{"compound": "rhombohedral C60 polymer (C)", "space_group": "R-3m", "system": "Co on C's site", "method": "the study of a defect (r²SCAN+rVV10, along one configuration coordinate)", "full width at half maximum of the defect emission at 300 K [eV]": 0.13}